At the B2GP-PLYP-D3(BJ)//ωB97X-D3(BJ) level, gaseous RuOF (name: fluorooxoruthenium) (remark: a ground state's spin is unsure; spin-contaminated) shows an electronic energy of the quartet relative to the doublet of 0.31 eV.
According to r2SCAN-D4//ωB97X-D3(BJ), gaseous Fe(NO)2⁺ (doublet, cation of: dinitrosyliron) (remark: the quartet is spin-contaminated, so the true gap may differ much) has an electronic energy of the quartet relative to the doublet of 1.20 eV.
According to ωB97M-V//ωB97X-D3(BJ), gaseous MnI(CO)3⁻ (doublet, anion of: tricarbonyliodomanganese) has an electronic energy of the quartet relative to the doublet of 0.20 eV.
According to PBE0-D3(BJ)//ωB97X-D3(BJ), gaseous IrF2Cl⁻ (doublet, anion of: chlorodifluoroiridium) (remark: a ground state's spin is unsure) has an electronic energy of the quartet relative to the doublet of 0.00 eV.
According to B2GP-PLYP-D3(BJ)//ωB97X-D3(BJ), gaseous Ru(dmbd)⁻ (doublet, anion of: (2,3-dimethylbutadiene)ruthenium) has an electronic energy of the quartet relative to the doublet of 0.60 eV.
At the ωB97M-V//ωB97X-D3(BJ) level, gaseous Mo(NMe2)4⁻ (doublet, anion of: tetrakis(dimethylamido)molybdenum) (remark: the ion is at best metastable) shows an electronic energy of the quartet relative to the doublet of 0.23 eV.
At the PBE0-D3(BJ)//ωB97X-D3(BJ) level, gaseous RhOCl⁺ (doublet, cation of: chlorooxorhodium) (remark: a ground state's spin is unsure) shows an electronic energy of the quartet relative to the doublet of 0.02 eV.
According to PBE0-D3(BJ)//ωB97X-D3(BJ), gaseous Mo(C6H6)⁻ (doublet, anion of: (benzene)molybdenum) has an electronic energy of the quartet relative to the doublet of 0.28 eV.
At the ωB97M-V//ωB97X-D3(BJ) level, gaseous Ru(dmpd) (name: (2,4-dimethylpentadienyl)ruthenium) shows an electronic energy of the quartet relative to the doublet of 0.32 eV.
According to B2GP-PLYP-D3(BJ)//ωB97X-D3(BJ), gaseous Nb(NtBu)(NEt2)⁻ (doublet, anion of: (tert-butylimido)(diethylamido)niobium) (remark: a ground state's spin is unsure) has an electronic energy of the quartet relative to the doublet of 0.01 eV.
According to r2SCAN-D4//ωB97X-D3(BJ), gaseous MoCl2(CO)2⁺ (doublet, cation of: dicarbonyldichloromolybdenum) has an electronic energy of the quartet relative to the doublet of 0.58 eV.
At the r2SCAN-D4//ωB97X-D3(BJ) level, gaseous W(CO)3⁺ (doublet, cation of: tricarbonyltungsten) shows an electronic energy of the quartet relative to the doublet of 0.43 eV.
At the B2GP-PLYP-D3(BJ)//ωB97X-D3(BJ) level, gaseous Zr(OiPr) (name: isopropoxozirconium) (remark: spin-contaminated) shows an electronic energy of the quartet relative to the doublet of 0.46 eV.
According to PBE0-D3(BJ)//ωB97X-D3(BJ), gaseous PdO2⁻ (doublet, anion of: palladium dioxide) (remark: a ground state's spin is unsure) has an electronic energy of the quartet relative to the doublet of -0.05 eV.
According to PBE0-D3(BJ)//ωB97X-D3(BJ), gaseous NiI(NH2)⁺ (doublet, rearranged, cation of: amidoiodonickel) (remark: a ground state's spin is unsure) has an electronic energy of the quartet relative to the doublet of 0.03 eV.
According to B2GP-PLYP-D3(BJ)//ωB97X-D3(BJ), gaseous MoO(acac) (name: (acetylacetonato)oxomolybdenum) (remark: a ground state's spin is unsure) has an electronic energy of the quartet relative to the doublet of 0.17 eV.
According to r2SCAN-D4//ωB97X-D3(BJ), gaseous WOBr2⁻ (doublet, anion of: dibromooxotungsten) has an electronic energy of the quartet relative to the doublet of 0.35 eV.
At the ωB97M-V//ωB97X-D3(BJ) level, gaseous Rh(OMe)2 (name: dimethoxorhodium) shows an electronic energy of the quartet relative to the doublet of 0.15 eV.
At the B2GP-PLYP-D3(BJ)//ωB97X-D3(BJ) level, gaseous IrCl3⁺ (doublet, cation of: iridium trichloride) (remark: a ground state's spin is unsure) shows an electronic energy of the quartet relative to the doublet of 0.11 eV.
At the r2SCAN-D4//ωB97X-D3(BJ) level, gaseous Ta(NH2)2 (name: diamidotantalum) shows an electronic energy of the quartet relative to the doublet of 0.12 eV.
At the B2GP-PLYP-D3(BJ)//ωB97X-D3(BJ) level, gaseous TiF(NH2)⁻ (doublet, anion of: amidofluorotitanium) (remark: spin-contaminated) shows an electronic energy of the quartet relative to the doublet of 0.36 eV.
At the r2SCAN-D4//ωB97X-D3(BJ) level, gaseous Mo(CO)3(NH3)⁺ (doublet, cation of: amminetricarbonylmolybdenum) shows an electronic energy of the quartet relative to the doublet of 0.57 eV.
At the r2SCAN-D4//ωB97X-D3(BJ) level, gaseous Ir(Me-amd)⁻ (doublet, rearranged, anion of: (N,N'-dimethylacetamidinato)iridium) shows an electronic energy of the quartet relative to the doublet of 0.08 eV.
At the r2SCAN-D4//ωB97X-D3(BJ) level, gaseous IrOBr3⁻ (doublet, anion of: tribromooxoiridium) shows an electronic energy of the quartet relative to the doublet of 0.01 eV.